Relaxed structures from a DFT study of Ti on In's site at the P core of the 90° Shockley partial in InP (F-43m)

They can include metastable forms and reference structures, such as a clean host or a free molecule. Learned potentials proposed many of the starting structures, and made any amorphous part.

The defect in the dipole's cell (In287P288Ti, net moment 1 μB), relaxed in r2SCAN:
576
Lattice="20.4103 -20.5032 0.021 22.9027 20.5032 -0.0398 0 0 16.707" pbc="T T T"
P 11.417 -10.666 0.024
P 21.14 -7.263 0.001
In 8.951 -6.364 0.017
In 23.55 -6.399 -0.002
In 30.716 -6.429 0.016
P 8.849 -3.81 0.015
In 3.957 -2.977 0.007
In 18.933 -2.986 -0.005
In 1.103 0.427 0.003
In 8.182 0.406 0.034
P 36.87 2.914 -0.017
P 22.073 2.991 -0.012
In 17.376 3.899 -0.007
In 24.488 3.867 -0.014
P 17.441 6.443 0.003
P 24.599 6.422 -0.006
P 31.882 6.366 0.041
In 19.831 7.283 -0.005
In 27.019 7.268 0
In 34.306 7.255 -0.004
P 12.648 9.792 -0.017
P 19.84 9.834 0.003
P 27.053 9.829 -0.004
In 15.042 10.627 0.028
In 22.236 10.694 -0.008
In 29.472 10.688 0.009
P 22.181 13.251 -0.012
P 29.439 13.25 -0.013
In 17.386 14.036 -0.004
In 24.585 14.106 -0.019
In 19.613 17.485 -0.03
P 3.527 -0.44 0.066
In 31.864 3.787 0.114
P 15.006 13.177 0.084
In 14.545 0.593 0.194
In 33.237 -3.084 0.251
P 33.945 -0.613 0.91
In 12.054 0.595 1.461
P 36.011 -0.63 1.76
P 12.754 -3.718 1.928
In 12.673 -6.296 2.03
P 30.056 -0.496 2.002
In 25.39 0.447 1.988
In 40.843 0.449 2.043
P 11.424 3.039 2.011
In 6.753 3.895 2.031
In 13.786 3.941 2.045
In 9.063 7.279 2.027
In 23.214 17.513 2.048
P 22.836 20.059 2.048
P 17.619 -17.507 2.09
In 20.032 -16.648 2.095
P 19.911 -14.094 2.092
P 27.08 -14.061 2.065
In 15.029 -13.268 2.097
In 22.319 -13.241 2.09
P 15.037 -10.688 2.093
P 22.287 -10.684 2.086
P 29.448 -10.681 2.074
In 31.858 -9.902 2.085
In 10.215 -9.76 2.117
In 17.464 -9.825 2.094
In 24.687 -9.821 2.086
P 31.846 -7.363 2.09
P 17.519 -7.258 2.098
P 24.727 -7.265 2.082
P 10.231 -7.174 2.104
In 19.947 -6.405 2.09
In 27.128 -6.421 2.079
P 27.249 -3.862 2.065
P 5.217 -3.814 2.107
P 20.104 -3.844 2.094
In 36.52 -3.149 2.108
In 22.529 -2.967 2.076
In 29.651 -3.041 2.075
In 7.642 -2.913 2.142
In 15.282 -2.928 2.058
P 15.907 -0.441 2.115
P 22.95 -0.426 2.056
In 4.779 0.431 2.131
In 18.28 0.424 2.105
P 4.388 2.977 2.071
P 18.507 2.982 2.081
P 25.709 2.994 2.061
In 35.543 3.711 2.075
In 28.163 3.827 2.072
In 20.899 3.854 2.082
P 35.508 6.311 2.067
P 21.005 6.412 2.085
P 28.243 6.395 2.083
P 13.84 6.476 2.079
In 30.675 7.245 2.134
In 16.244 7.262 2.091
In 23.404 7.281 2.085
P 16.244 9.809 2.112
P 23.436 9.841 2.084
P 30.705 9.825 2.098
In 18.632 10.666 2.09
In 25.846 10.7 2.083
P 18.581 13.222 2.093
P 25.809 13.262 2.074
In 20.969 14.087 2.078
In 28.226 14.13 2.078
P 20.824 16.643 2.058
In 34.226 -6.543 2.219
P 33.031 2.882 2.249
P 7.233 -0.375 2.252
P 34.169 -4.006 2.395
In 32.357 0.412 2.653
P 12.318 -0.418 3.853
In 28.834 0.427 4.035
In 37.087 0.43 4.003
In 11.644 -2.883 4.088
P 26.45 -0.439 4.126
P 39.563 -0.438 4.062
P 14.922 2.972 4.117
P 7.873 3.104 4.141
In 39.287 3.84 4.132
In 10.264 3.937 4.11
P 10.254 6.48 4.117
P 24.427 16.65 4.143
In 19.636 17.527 4.141
P 21.224 -17.519 4.182
In 23.625 -16.661 4.183
P 16.275 -14.103 4.181
P 23.504 -14.107 4.178
In 25.9 -13.252 4.171
In 18.697 -13.246 4.179
P 11.422 -10.68 4.195
P 18.678 -10.687 4.177
P 25.853 -10.7 4.172
In 28.25 -9.874 4.167
In 13.835 -9.767 4.172
In 21.092 -9.831 4.175
P 21.144 -7.272 4.172
P 28.25 -7.331 4.171
P 13.862 -7.183 4.151
In 30.662 -6.595 4.183
In 16.314 -6.365 4.182
In 23.549 -6.403 4.168
In 9.03 -6.234 4.195
P 30.645 -4.07 4.159
P 37.704 -3.906 4.213
P 16.435 -3.801 4.189
P 23.697 -3.846 4.161
P 9.062 -3.629 4.2
In 3.931 -2.989 4.185
In 18.904 -2.965 4.177
In 26.105 -2.987 4.151
P 3.533 -0.447 4.175
P 19.366 -0.434 4.233
In 1.13 0.433 4.153
In 14.715 0.4 4.192
In 21.795 0.437 4.175
P 29.358 2.947 4.182
P 22.088 2.989 4.164
P 36.847 2.972 4.15
In 17.311 3.83 4.16
In 24.505 3.858 4.154
P 17.407 6.389 4.178
P 24.616 6.421 4.165
P 31.88 6.352 4.244
In 34.311 7.235 4.163
In 12.652 7.286 4.167
In 19.801 7.252 4.171
In 27.034 7.284 4.167
P 12.64 9.826 4.172
P 19.824 9.81 4.175
P 27.079 9.853 4.167
In 15.049 10.611 4.209
In 22.22 10.678 4.171
In 29.501 10.737 4.177
P 22.17 13.236 4.166
P 29.507 13.318 4.161
In 17.392 14.042 4.192
In 24.573 14.095 4.16
In 31.85 3.773 4.332
P 15.025 13.151 4.262
In 8.357 0.586 4.381
In 32.931 -3.126 4.475
P 32.257 -0.637 5.128
In 10.843 0.587 5.651
P 30.178 -0.632 5.947
P 36.122 -0.501 6.146
In 29.586 -3.126 6.233
In 40.816 0.433 6.152
In 25.364 0.459 6.244
P 11.429 3.037 6.174
In 20.889 3.842 6.248
In 13.82 3.855 6.221
In 28.13 3.856 6.244
P 13.833 6.412 6.236
In 9.064 7.274 6.219
P 25.798 13.245 6.247
In 28.213 14.108 6.243
P 20.828 16.653 6.235
In 23.217 17.523 6.233
P 22.845 20.073 6.196
P 17.597 -17.517 6.264
In 20.016 -16.662 6.269
P 19.9 -14.104 6.271
P 27.079 -14.067 6.273
In 22.31 -13.252 6.268
In 15.072 -13.221 6.27
P 15.054 -10.655 6.257
P 22.277 -10.693 6.266
P 29.448 -10.682 6.258
In 31.852 -9.88 6.286
In 10.218 -9.766 6.282
In 17.481 -9.813 6.264
In 24.676 -9.831 6.258
P 17.533 -7.254 6.256
P 24.708 -7.276 6.261
P 31.844 -7.339 6.296
P 10.232 -7.179 6.279
In 27.11 -6.451 6.262
In 19.958 -6.403 6.26
In 12.672 -6.299 6.263
P 27.194 -3.897 6.257
P 5.191 -3.843 6.267
P 20.114 -3.848 6.253
P 12.742 -3.715 6.269
In 22.538 -2.977 6.254
In 36.503 -3.048 6.283
In 7.606 -2.921 6.266
In 15.25 -2.912 6.299
P 6.987 -0.433 6.315
P 22.958 -0.438 6.26
In 4.619 0.423 6.299
In 18.122 0.431 6.306
P 4.378 2.982 6.258
P 18.484 2.977 6.253
P 25.692 3.004 6.252
In 35.636 3.845 6.281
In 6.753 3.885 6.257
P 20.998 6.404 6.257
P 28.234 6.416 6.263
P 35.556 6.405 6.256
In 16.228 7.242 6.268
In 23.401 7.269 6.252
In 30.664 7.269 6.307
P 16.24 9.791 6.295
P 23.431 9.829 6.257
P 30.701 9.842 6.271
In 18.632 10.647 6.266
In 25.842 10.685 6.254
P 18.59 13.199 6.27
In 20.969 14.094 6.253
In 34.235 -6.533 6.364
P 15.661 -0.376 6.415
P 33.217 2.94 6.432
P 34.189 -3.988 6.474
In 33.842 0.464 6.828
P 10.572 -0.436 8.028
In 29.133 0.435 8.191
In 37.355 0.402 8.185
In 25.892 -13.203 8.346
P 25.871 -10.654 8.348
In 28.276 -9.822 8.344
P 13.896 -7.229 8.328
In 16.337 -6.395 8.349
P 16.489 -3.842 8.344
P 23.703 -3.837 8.348
In 18.935 -2.986 8.348
In 26.111 -2.961 8.343
In 11.269 -2.903 8.259
P 19.367 -0.452 8.343
P 39.741 -0.455 8.284
P 26.648 -0.432 8.259
In 21.77 0.441 8.327
P 36.874 2.936 8.349
P 7.93 2.981 8.322
P 22.072 2.991 8.341
P 29.392 2.977 8.311
P 15.001 3.105 8.333
In 10.291 3.891 8.274
In 17.376 3.898 8.346
In 24.488 3.866 8.338
In 39.289 3.852 8.328
P 10.252 6.439 8.3
P 24.599 6.421 8.346
In 12.654 7.245 8.324
In 19.83 7.284 8.349
In 34.307 7.253 8.349
P 12.646 9.787 8.336
P 27.052 9.829 8.348
In 22.234 10.695 8.347
P 29.438 13.25 8.34
P 22.178 13.253 8.344
In 24.583 14.107 8.337
P 24.438 16.663 8.328
In 19.63 17.492 8.331
P 21.213 -17.523 8.359
In 23.611 -16.66 8.362
P 16.279 -14.092 8.363
P 23.508 -14.1 8.357
In 18.7 -13.238 8.361
P 11.418 -10.667 8.377
P 18.675 -10.677 8.358
In 13.844 -9.798 8.353
In 21.091 -9.823 8.355
P 21.14 -7.262 8.355
P 28.303 -7.267 8.352
In 8.95 -6.365 8.37
In 23.55 -6.399 8.352
In 30.702 -6.433 8.373
P 30.782 -3.866 8.357
P 37.686 -3.931 8.364
P 8.849 -3.811 8.368
In 3.951 -2.979 8.366
P 3.526 -0.441 8.421
In 1.102 0.426 8.359
In 8.182 0.405 8.388
P 17.441 6.442 8.355
P 31.883 6.362 8.393
In 27.019 7.268 8.353
P 19.838 9.835 8.359
In 15.04 10.622 8.382
In 29.472 10.688 8.361
P 15.004 13.17 8.437
In 17.387 14.024 8.353
In 14.545 0.592 8.547
In 31.867 3.783 8.467
In 33.184 -3.086 8.629
P 33.931 -0.618 9.259
In 12.054 0.594 9.815
P 36 -0.632 10.11
P 12.754 -3.718 10.281
In 25.391 0.446 10.342
P 17.619 -17.51 10.446
In 20.031 -16.65 10.45
P 19.911 -14.096 10.447
P 27.08 -14.061 10.419
In 22.318 -13.242 10.444
P 15.037 -10.686 10.447
P 22.286 -10.685 10.441
P 29.447 -10.682 10.428
In 31.857 -9.904 10.438
In 17.465 -9.824 10.448
In 24.686 -9.822 10.441
P 31.843 -7.365 10.441
P 24.724 -7.266 10.438
In 19.947 -6.404 10.445
In 27.124 -6.422 10.437
In 12.674 -6.295 10.383
P 27.24 -3.864 10.43
P 20.104 -3.844 10.449
In 22.529 -2.967 10.431
In 15.282 -2.928 10.41
P 30.056 -0.498 10.36
P 22.951 -0.426 10.409
In 40.838 0.445 10.398
P 4.388 2.976 10.424
P 11.423 3.038 10.365
P 18.507 2.982 10.434
P 25.709 2.994 10.414
In 35.542 3.718 10.437
In 28.163 3.826 10.425
In 6.753 3.895 10.384
In 13.785 3.94 10.398
In 20.899 3.854 10.435
P 35.507 6.317 10.425
P 21.004 6.412 10.438
P 28.243 6.394 10.435
P 13.839 6.474 10.433
In 9.063 7.279 10.381
In 16.244 7.259 10.444
In 23.404 7.281 10.437
P 23.436 9.84 10.437
P 30.706 9.825 10.45
In 25.846 10.699 10.436
P 25.809 13.261 10.427
In 20.963 14.085 10.436
In 28.226 14.129 10.432
P 20.804 16.641 10.436
In 23.199 17.51 10.417
P 22.832 20.057 10.403
In 15.029 -13.266 10.453
In 10.216 -9.76 10.47
P 17.52 -7.257 10.452
P 10.232 -7.174 10.456
P 5.217 -3.815 10.462
In 36.509 -3.149 10.472
In 29.638 -3.04 10.451
In 7.642 -2.914 10.495
P 15.907 -0.441 10.469
In 4.779 0.43 10.485
In 18.28 0.424 10.459
In 30.676 7.244 10.485
P 16.243 9.805 10.466
In 18.63 10.664 10.45
P 18.577 13.218 10.455
In 34.224 -6.545 10.571
P 7.233 -0.376 10.606
P 33.032 2.885 10.605
P 34.158 -4.008 10.746
In 32.356 0.415 11.012
P 12.319 -0.418 12.207
In 11.645 -2.883 12.441
P 39.551 -0.445 12.413
In 28.834 0.429 12.392
In 37.071 0.414 12.379
P 21.225 -17.52 12.535
In 23.626 -16.661 12.537
P 16.273 -14.108 12.535
P 23.505 -14.106 12.532
In 25.901 -13.251 12.525
In 18.695 -13.249 12.533
P 11.421 -10.677 12.549
P 18.677 -10.689 12.531
P 25.856 -10.698 12.527
In 28.253 -9.871 12.521
In 13.835 -9.766 12.526
In 21.091 -9.832 12.529
P 21.143 -7.273 12.527
P 28.255 -7.328 12.526
P 13.862 -7.182 12.505
In 30.667 -6.591 12.537
In 16.313 -6.364 12.536
In 23.548 -6.403 12.524
In 9.03 -6.234 12.548
P 30.673 -4.067 12.521
P 16.435 -3.801 12.542
P 23.693 -3.846 12.518
In 3.931 -2.989 12.539
In 18.903 -2.965 12.53
In 26.099 -2.986 12.514
P 3.533 -0.447 12.529
P 26.45 -0.439 12.482
In 1.129 0.432 12.506
In 14.716 0.399 12.545
In 21.795 0.437 12.528
P 29.356 2.95 12.536
P 14.922 2.972 12.471
P 22.088 2.989 12.517
P 36.841 2.962 12.509
P 7.873 3.105 12.494
In 17.311 3.829 12.514
In 39.282 3.834 12.487
In 10.264 3.938 12.463
In 24.505 3.858 12.507
P 17.407 6.388 12.532
P 24.616 6.421 12.518
P 10.255 6.48 12.471
In 19.801 7.25 12.526
In 34.309 7.24 12.518
In 12.652 7.286 12.52
In 27.035 7.283 12.519
P 12.64 9.826 12.524
P 19.825 9.807 12.532
P 27.08 9.852 12.519
In 22.221 10.676 12.525
In 29.502 10.736 12.529
P 22.171 13.234 12.52
P 29.508 13.317 12.514
In 17.387 14.054 12.548
In 24.573 14.093 12.513
P 24.429 16.648 12.499
In 19.581 17.514 12.512
P 37.61 -3.888 12.644
P 9.064 -3.629 12.553
P 19.365 -0.434 12.586
P 31.878 6.357 12.596
In 15.049 10.608 12.562
P 15.026 13.146 12.611
In 8.357 0.586 12.734
In 31.847 3.779 12.684
In 32.964 -3.117 12.847
P 32.264 -0.631 13.491
In 10.844 0.588 14.005
P 30.18 -0.63 14.302
P 36.09 -0.589 14.494
In 40.814 0.425 14.501
P 11.43 3.037 14.528
P 22.844 20.071 14.549
P 17.597 -17.524 14.615
In 20.015 -16.664 14.621
P 19.9 -14.106 14.624
P 27.083 -14.064 14.627
In 22.309 -13.252 14.622
In 15.072 -13.222 14.623
P 15.054 -10.655 14.611
P 22.278 -10.693 14.62
P 29.456 -10.675 14.612
In 31.861 -9.87 14.638
In 10.218 -9.764 14.636
In 17.481 -9.814 14.617
In 24.677 -9.83 14.612
P 17.532 -7.255 14.609
P 24.711 -7.275 14.615
P 31.862 -7.325 14.646
P 10.232 -7.177 14.633
In 19.957 -6.404 14.614
In 27.114 -6.45 14.616
In 12.672 -6.298 14.617
P 27.204 -3.896 14.612
P 5.196 -3.844 14.618
P 20.111 -3.848 14.607
P 12.742 -3.714 14.623
In 29.599 -3.126 14.585
In 22.534 -2.976 14.609
In 7.61 -2.92 14.619
P 22.957 -0.437 14.614
In 25.362 0.461 14.598
P 4.38 2.983 14.611
P 18.485 2.977 14.607
P 25.691 3.006 14.606
In 20.889 3.841 14.601
In 35.632 3.85 14.632
In 6.755 3.888 14.61
In 13.82 3.855 14.574
In 28.129 3.858 14.597
P 13.834 6.413 14.59
P 20.999 6.402 14.611
P 28.233 6.418 14.616
P 35.556 6.408 14.61
In 16.229 7.243 14.622
In 9.068 7.28 14.572
In 23.402 7.267 14.605
P 16.24 9.793 14.649
P 23.433 9.828 14.61
P 30.701 9.843 14.625
In 18.631 10.65 14.62
In 25.844 10.684 14.607
P 18.588 13.202 14.623
P 25.801 13.243 14.599
In 20.968 14.091 14.605
In 28.215 14.107 14.596
P 20.819 16.649 14.583
In 23.209 17.521 14.582
In 34.254 -6.511 14.712
Ti 36.536 -3.013 14.664
In 15.25 -2.912 14.653
P 6.989 -0.433 14.668
In 4.62 0.425 14.651
In 18.122 0.431 14.66
In 30.663 7.271 14.661
P 34.331 -3.952 14.8
P 15.661 -0.376 14.769
P 33.212 2.952 14.784
In 33.859 0.485 15.182
P 10.572 -0.435 16.382
In 29.132 0.438 16.541
In 37.35 0.374 16.517
In 11.269 -2.903 16.613
P 39.746 -0.458 16.638
P 26.647 -0.431 16.612
In 10.291 3.893 16.627
P 21.215 -17.522 16.711
In 23.613 -16.658 16.715
P 16.276 -14.1 16.715
P 23.51 -14.098 16.71
In 18.697 -13.242 16.714
In 25.894 -13.201 16.699
P 18.674 -10.68 16.711
P 25.876 -10.65 16.701
In 13.844 -9.798 16.706
In 21.09 -9.825 16.708
In 28.281 -9.818 16.697
P 28.314 -7.261 16.703
P 13.895 -7.229 16.682
In 16.337 -6.395 16.703
P 30.826 -3.861 16.696
P 37.642 -3.905 16.658
P 16.487 -3.842 16.698
P 23.703 -3.837 16.7
In 26.11 -2.96 16.692
P 19.366 -0.452 16.697
In 21.769 0.442 16.681
P 7.931 2.982 16.676
P 29.39 2.979 16.665
P 15.001 3.106 16.687
In 39.284 3.841 16.676
P 10.254 6.442 16.653
In 12.655 7.248 16.677
P 24.446 16.662 16.669
